{"formula": "arsenic vacancy near the Al2O3/In0.5Ga0.5As(110) interface", "case": "IF 1, upper (110) In0.5Ga0.5As face against Al2O3, depth 7.1 Å in In0.5Ga0.5As, NN: 2 Ga, 2 In", "xc": "TASK", "remark": "one site in one model; one charge is only metastable; includes a wider rearrangement of the stack; the same calculation in HSE06 missed its lab check", "transition level above valence band of In0.5Ga0.5As (-1/-2) [eV]": 1.19, "transition level above valence band of In0.5Ga0.5As (-1/-3) [eV]": 1.10, "transition level above valence band of In0.5Ga0.5As (-2/-3) [eV]": 1.01}
{"formula": "As-vacancy defect near the interface of pseudomorphically strained In0.5Ga0.5As on InP(001)", "case": "9.6 Å deep in In0.5Ga0.5As from interface 2, site coordinated by 2 Ga and 2 In", "xc": "TASK", "remark": "one site in one model; one charge is only metastable; not converged with the cell's size; the same calculation in HSE06 missed its lab check", "transition level above valence band of In0.5Ga0.5As (-1/-2) [eV]": 1.10}